Task: estimate the hybrid DFT (HSE06) result for LiZn2BS4 in Pna21.
Answer: calculated band gap 3.90 eV

Task: estimate the hybrid DFT (HSE06) result for SbO(AsO4) in P212121.
Answer: calculated band gap 3.97 eV

Q: What does DFT (r2SCAN) give for the Pt-Al compound Pt5Al3 in Cmmm?
A: The magnetic moment is 0.00 μB/atom.

Q: What does DFT (r2SCAN) give for the ruthenium beryllium oxide Ru3BeO in P3m1?
A: The density is 9.98 g/cm³, the energy above competing phases is 60 meV/atom, the cohesive energy is 6.24 eV/atom and the states at Fermi level is 0.49 per eV per atom.

Task: estimate the DFT-PBEsol result for the (010) surface of ZnReSiO2N2 in Cm.
Answer: surface energy 1.96 J/m2

Task: estimate the r2SCAN+rVV10 result for Y3Be2B4 in P-3m1.
Answer: volume 13.4 Å³/atom

Task: estimate the r2SCAN+rVV10 result for RbCu2NbSe2S2 in Ama2.
Answer: magnetic moment 0.00 μB/atom

Task: estimate the DFT (r2SCAN) result for Ca2NiAlO5 in Ima2.
Answer: largest atomic moment 1.01 μB, magnetisation 0.11 T, size of the spin polarisation at Fermi level 100 % and lead of parallel spins over the best other order 14 meV per magnetic atom

Q: What does r2SCAN+rVV10 give for Cs2Hf2CP2 in I4/mmm?
A: The volume is 25.6 Å³/atom.

Q: What does DFT (r2SCAN) give for NaTl2Ba(BO3)3 in R3?
A: The volume is 12.4 Å³/atom.

Q: What does hybrid DFT (HSE06) give for La8(CN2)3N6 in P-31m?
A: The density is 5.18 g/cm³ and the energy above competing phases is 29 meV/atom.

Q: What does r2SCAN+rVV10 give for KRh2Sb2 in I4/mmm?
A: The magnetic moment is 0.00 μB/atom.